DFT results

initially bare Cu(100), after adsorbing 3.9 H per nm², removal of one surface atom as Cu(g), 1.01 nm² cell | RPBE//r2SCAN+rVV10 (remark: not checked against measurements; an upper bound) | lowest-energy removal cost among the sites examined, any ligands taken off the surface 3.13 eV